DFT results

According to transition-state theory on r²SCAN+rVV10, tricarbonyl(trimethylenemethane)ruthenium adsorbed on a full inhibitor layer of butanethiol (bound by BuSH + OH* → C4H9S* + H2O; 4.1 per nm²) on amorphous MoO3 with 4.1 OH per nm² (a model of molybdenum's native oxide) (1.46 nm² cell, gas at 10 Pa) (remark: not checked against measurements; one patch of a glass that a learned potential made; with estimated vibrations) has a log10 of the equilibrium fractional coverage by the intact molecule, ignoring reactions (250 °C) of -7.3.